Simulation summary

Q: What does r2SCAN meta-GGA give for La8MgNi2Al in Imm2, No. 44?
A: The mean Bader basin volume (La) is 30.5 Å³, the mean Bader basin volume (Mg) is 22.9 Å³, the mean Bader basin volume (Ni) is 25.6 Å³ and the mean Bader basin volume (Al) is 36.1 Å³.